DFT results

According to GGA-PBEsol, Ba3RhMn2O9 (barium rhodium manganese oxide) in R3m, rhombohedral has a formation energy per atom of -2.16 eV/atom.
At the r2SCAN+rVV10 level, ReSSe in P-6m2, hexagonal (remark: doubtful: it includes the strain energy of another functional's geometry) shows a formation energy per atom of -0.24 eV/atom.
At the GGA-PBEsol level, Hf3Zr3C4 (hafnium zirconium carbide) in P3m1, trigonal shows a formation energy per atom of -0.79 eV/atom.
At the r²SCAN level, GeTaCSn in P3m1, trigonal (remark: doubtful: it includes the strain energy of another functional's geometry) shows a formation energy per atom of 0.68 eV/atom.
According to optB88-vdW, WSTe in P-6m2, hexagonal has a formation energy per atom of -0.44 eV/atom.
According to r²SCAN, YBiAl2O6 (yttrium bismuth aluminum oxide) in R32, rhombohedral has a formation energy per atom of -2.92 eV/atom.
According to MACE-MPA-0 (machine-learned potential), Co6PbSb (cobalt lead antimonide) in P4/mmm, tetragonal has a formation energy per atom of 0.28 eV/atom.
According to GGA-PBEsol, CaSrTi2O6 (calcium strontium titanium oxide) in P4/mmm, tetragonal has a formation energy per atom of -3.20 eV/atom.